First-principles data

With HSE06, we obtain for electrons as charge carriers in M'-type terbium orthotantalate a S (600 K, doping 1e+18 cm⁻³) of -711 μV/K, a S (600 K, doping 1e+19 cm⁻³) of -513 μV/K, a S (600 K, doping 1e+20 cm⁻³) of -317 μV/K and a S (600 K, doping 1e+21 cm⁻³) of -138 μV/K.

Calculations on holes in Sr2Bi2O5 in Pnma with r²SCAN+SOC yield a S (600 K, doping 1e+18 cm⁻³) of 724 μV/K, a S (600 K, doping 1e+19 cm⁻³) of 525 μV/K, a S (600 K, doping 1e+20 cm⁻³) of 328 μV/K and a S (600 K, doping 1e+21 cm⁻³) of 146 μV/K.

With HSE06+SOC, we obtain for holes in Pd(AsF6)2 in P-1 (remark: The holes are so heavy that they may hop rather than move in bands, which the calculation assumes) a S (600 K, doping 1e+18 cm⁻³) of 800 μV/K, a S (600 K, doping 1e+19 cm⁻³) of 602 μV/K, a S (600 K, doping 1e+20 cm⁻³) of 403 μV/K and a S (600 K, doping 1e+21 cm⁻³) of 197 μV/K.

With r²SCAN+SOC, we obtain for holes in Ba2AuN in R-3m (remark: The undoped crystal's own electrons and holes change the coefficient by 10 μV/K or more up to 10¹⁸ per cm³ at 600 K and up to 10¹⁹ at 900 K, and the second set's often at heavier doping and lower temperature too. Those values, of which some even have their sign reversed, hang on the gap, and on giving electrons and holes the same relaxation time. r2SCAN usually makes a gap too narrow. HSE06 gives these bands a gap of 0.93 eV) a S (600 K, doping 1e+18 cm⁻³) of 544 μV/K, a S (600 K, doping 1e+19 cm⁻³) of 538 μV/K, a S (600 K, doping 1e+20 cm⁻³) of 343 μV/K and a S (600 K, doping 1e+21 cm⁻³) of 151 μV/K.

Calculations on electrons as charge carriers in Y2MgGe2 in P4/mbm with r²SCAN+SOC (remark: The undoped crystal's own electrons and holes change the coefficient by 10 μV/K or more up to 10²¹ per cm³ at 300 K, up to 10²¹ at 600 K and up to 10²¹ at 900 K, and the second set's often at heavier doping and lower temperature too. Those values, of which some even have their sign reversed, hang on the overlap, and on giving electrons and holes the same relaxation time. r2SCAN can close a real gap. HSE06 gives these bands no gap) yield a S (600 K, doping 1e+18 cm⁻³) of 4 μV/K, a S (600 K, doping 1e+19 cm⁻³) of 4 μV/K, a S (600 K, doping 1e+20 cm⁻³) of 5 μV/K and a S (600 K, doping 1e+21 cm⁻³) of 6 μV/K.

Calculations on holes in LiDyGe in P-62m with r²SCAN+SOC (remark: The undoped crystal's own electrons and holes change the coefficient by 10 μV/K or more up to 10²⁰ per cm³ at 300 K, up to 10²⁰ at 600 K and up to 10²¹ at 900 K, and the second set's often at heavier doping and lower temperature too. Those values, of which some even have their sign reversed, hang on the overlap, and on giving electrons and holes the same relaxation time. r2SCAN can close a real gap. In the DFT code and without spin-orbit coupling, HSE06 gives these bands no gap) yield a S (600 K, doping 1e+18 cm⁻³) of -35 μV/K, a S (600 K, doping 1e+19 cm⁻³) of -31 μV/K, a S (600 K, doping 1e+20 cm⁻³) of 13 μV/K and a S (600 K, doping 1e+21 cm⁻³) of 69 μV/K.

Calculations on electrons as charge carriers in ordered Mg0.2Cd0.8S in R3m with r²SCAN+SOC yield a S (600 K, doping 1e+18 cm⁻³) of -372 μV/K, a S (600 K, doping 1e+19 cm⁻³) of -186 μV/K and a S (600 K, doping 1e+20 cm⁻³) of -55 μV/K.

With r²SCAN+SOC, we obtain for holes in Cu3VSeS3 in R3m (remark: The undoped crystal's own electrons and holes change the coefficient by 10 μV/K or more up to 10¹⁸ per cm³ at 900 K, and the second set's often at heavier doping and lower temperature too. Those values hang on the gap, and on giving electrons and holes the same relaxation time. r2SCAN usually makes a gap too narrow. HSE06 gives these bands a gap of 1.88 eV) a S (600 K, doping 1e+18 cm⁻³) of 680 μV/K, a S (600 K, doping 1e+19 cm⁻³) of 482 μV/K, a S (600 K, doping 1e+20 cm⁻³) of 290 μV/K and a S (600 K, doping 1e+21 cm⁻³) of 123 μV/K.

With HSE06+SOC, we obtain for electrons as charge carriers in Ba3YScS6 in R-3c a S (600 K, doping 1e+18 cm⁻³) of -704 μV/K, a S (600 K, doping 1e+19 cm⁻³) of -506 μV/K, a S (600 K, doping 1e+20 cm⁻³) of -306 μV/K and a S (600 K, doping 1e+21 cm⁻³) of -98 μV/K.

Calculations on holes in chalcopyrite In0.5Ga0.5As with r²SCAN+SOC (remark: The undoped crystal's own electrons and holes change the coefficient by 10 μV/K or more up to 10¹⁸ per cm³ at 600 K and up to 10¹⁹ at 900 K, and the second set's often at heavier doping and lower temperature too. Those values, of which some even have their sign reversed, hang on the gap, and on giving electrons and holes the same relaxation time. r2SCAN usually makes a gap too narrow. HSE06 gives these bands a gap of 0.80 eV) yield a S (600 K, doping 1e+18 cm⁻³) of 498 μV/K, a S (600 K, doping 1e+19 cm⁻³) of 357 μV/K, a S (600 K, doping 1e+20 cm⁻³) of 183 μV/K and a S (600 K, doping 1e+21 cm⁻³) of 76 μV/K.

Calculations on electrons as charge carriers in Ba2Ta2O7 in Imma with r²SCAN+SOC yield a S (600 K, doping 1e+18 cm⁻³) of -563 μV/K, a S (600 K, doping 1e+19 cm⁻³) of -367 μV/K, a S (600 K, doping 1e+20 cm⁻³) of -190 μV/K and a S (600 K, doping 1e+21 cm⁻³) of -76 μV/K.

Calculations on holes in rubidium tetrafluoroaluminate (RbAlF4) in P4/mbm with r²SCAN+SOC (remark: The holes are so heavy that they may hop rather than move in bands, which the calculation assumes) yield a S (600 K, doping 1e+18 cm⁻³) of 870 μV/K, a S (600 K, doping 1e+19 cm⁻³) of 671 μV/K, a S (600 K, doping 1e+20 cm⁻³) of 473 μV/K and a S (600 K, doping 1e+21 cm⁻³) of 276 μV/K.